DFT results

When the (100) surface of FeB-type TiSi (Pnma) (9.8 Å film) is calculated with DFT (LDA), the work function is 3.27 eV.

When neutral interstitial hydrogen (H_i) in GeSi5 (P2/m) (simulation box of 24 atoms) is calculated with GFN1-xTB (tight binding), the theoretical widest gap near the Fermi level is 0.463 eV and the theoretical gap between filled and empty levels is 0.000 eV.

When a (100) slab of ZnSiO3 (C2/m) (5.9 Å thick layer) is calculated with DFT-PBE, the ionization energy is 7.08 eV.

When lead replacing indium (PbIn) (site 3 of 3) in In3Ga3PAs5 (R3) (1 out of 12) is calculated with PET-OMat-S (machine-learned potential), the substitution energy is 0.99 eV.

We ran DFT-PBE on ScInN2 (C2/m) and found that its shear modulus (Hill average) is 107.5 GPa and its Young's modulus (Hill average) is 269.4 GPa.

We ran vdW-DF on a (11-20) slab of HfZrCN (R3m) (6.5 Å thick layer) (remark: doubtful) and found that its density of states within about 0.2 eV of the Fermi level is 0.500 states/eV per atom.

When K2ZnCdO3 (potassium zinc cadmium oxide) (P2_1) is calculated with MACE-MPA-0 (machine-learned potential), the formation energy is -1.36 eV/atom.

We ran DFT-PBEsol on a neutral aluminum antisite on the indium site (AlIn) (site 2 of 2) in In2GaAlS6 (indium gallium aluminum sulfide) (R3) (30 atoms per supercell, pure elements as reference) and found that its formation energy is -1.07 eV.

When Sn3ZnO4 (tin zinc oxide) (Pm-3m) is calculated with RPBE, the formation energy is -0.71 eV/atom.

We ran PBE+D3(BJ) on scandium replacing hafnium (ScHf) in 1T-HfS2 (P-3m1) (+3% (0001) epitaxial strain, dopant fraction 1/9) and found that its substitution energy is 0.44 eV.

When the (010) surface of Pt5NiGe3Si (Amm2) (5.2 Å film) is calculated with DFT-PBEsol, the theoretical band gap is 0.00 eV.

We ran DFT-r2SCAN on the (11-20) surface of TiTaCN (R3m) (9.2 Å film) and found that its work function is 3.54 eV.

When BaSrFe4P3Br3 (Amm2) is calculated with DFT-PBEsol, the density is 5.083 g/cm³, the mean distance to the nearest neighbour is 2.449 Å, the lattice constant a is 5.161 Å, the lattice constant b is 7.620 Å, the lattice constant c is 12.97 Å and the mean distance from Ba to its 12 nearest neighbours is 3.434 Å.

We ran DFT-PBEsol on neutral interstitial carbon (C_i) in Ni3PtSi4 (nickel platinum silicide) (Pm) (simulation box of 32 atoms) and found that its density of states within about 0.4 eV of the Fermi level is 0.309 states/eV per atom.

We ran PBE+SOC on Sr2Pd2In intermetallic (C2/c) and found that its density of states within about 0.4 eV of the Fermi level is 0.489 states/eV per atom.

In experiments on GaP (F-43m), the band gap is 2.25 eV (p-type). When a neutral native phosphorus interstitial (P_i) in GaP (gallium phosphide) (I-4m2) (+1.2% biaxial strain in the (001) plane, 32-atom supercell) is calculated with DFT (LDA), the theoretical widest gap near the Fermi level is 0.791 eV and the theoretical gap between filled and empty levels is 0.000 eV.

We ran PET-OMat-S (machine-learned potential) on Cu3PtAl12 intermetallic (Im-3m) and found that its volume is 15.0 Å³/atom.

When an atomically thin sheet of ScGe2SbS5 (P3m1) (number of layers: 1) is calculated with rev-vdW-DF2 (remark: doubtful), the theoretical band gap is 0.89 eV.

We ran SCC-DFTB (tight binding) on a neutral lattice vacancy (VSi) (site 2 of 3) in open-framework Si (Si24) (Cmcm) (simulation box of 36 atoms) and found that its net spin moment of the cell is 0.000 μB and its largest spin moment on one atom is 0.000 μB.

When an atomically thin sheet of MoSeTe (P6_3mc) (number of layers: 1) is calculated with rev-vdW-DF2, the mean distance to the nearest neighbour is 2.608 Å, the height between the outermost atoms is 3.493 Å and the lattice constant a is 3.415 Å.

We ran DFT-PBE on the (11-20) surface of HfSiC2 (P3m1) (6.7 Å film) and found that its ionization energy is 3.81 eV.

We ran DFT-PBE on scandium replacing zirconium (ScZr) (site 2 of 4) in Zr4PtPd3Si4 (zirconium platinum palladium silicide) (Pm) (1 out of 8) and found that its substitution energy is 0.12 eV.

We ran PET-MAD-S 1.6 (machine-learned potential) on ScAlN2 (scandium aluminum nitride) (P-6m2) and found that its formation energy is -1.67 eV/atom.

When a film with its surfaces parallel to the (010) planes of PtNiSi2 (platinum nickel silicide) (~11 Å thick, indexed on the ordered crystal's axes, outermost Si replaced by Al) is calculated with DFT (LDA), the density of states within about 0.2 eV of the Fermi level is 0.436 states/eV per atom.

When a (100) slab of orthorhombic NiGe (Pnma) (5.3 Å thick layer) is calculated with DFT-PBEsol, the mean distance to the nearest neighbour is 2.328 Å, the distance between the film's outermost nuclei is 4.752 Å and the shortest distance between two atoms is 2.294 Å.

We ran r²SCAN+rVV10 on Ta6In5 intermetallic (P6_3/mmc) and found that its density of states within about 0.4 eV of the Fermi level is 0.453 states/eV per atom.

When a (100) slab of BaBiO2Br (I4mm) (8.1 Å thick layer) is calculated with DFT-HSE06, the theoretical band gap is 2.98 eV.

When Sr2Sb2BiP (Imma) is calculated with MACE-MPA-0 (machine-learned potential), the volume is 33.2 Å³/atom.

We ran PBE+D3(BJ) on a neutral vacant phosphorus site (VP) (site 2 of 2) in Al2PAs (R3m) (simulation box of 32 atoms) (remark: doubtful) and found that its net spin moment of the cell is 0.119 μB and its largest spin moment on one atom is 0.032 μB.

When an atomically thin sheet of 3R-ZrCl2 (2-layer) is calculated with PBE+rVV10L, the ionization energy is 3.98 eV.

When Mg3ZnCd2O6 (magnesium zinc cadmium oxide) (Pm) is calculated with BLYP, the energy of mixing from MgZnO2 and MgCdO2 in the Pm structure is 1.974 meV/atom.

As measured, SiP (Cmc21) has a formation enthalpy of -15 kcal/mol, or -0.325 eV/atom. When o-SiP is calculated with MS2 (remark: doubtful: it includes the strain energy of another functional's geometry), the formation energy is -0.15 eV/atom.